polar orthorhombic Pca2₁ HfO2 with an O vacancy at the 180° domain wall on (100) (tetragonal motif maintained across the boundary, polar layers not offset, defect with charge +1 at (0.25, 0.75, 0.25) in the paraelectric parent cell, O site in 3-fold coordination, 51 Å² of boundary per defect, boundary motion via O ions shifting inside their own cation tetrahedra) was studied in PBEsol on r2SCAN+rVV10 geometries (remark: not checked against measurements; depends on the cell's width), where its intrinsic domain-wall motion barrier (no defect) for the same wall area equals 0.320 eV.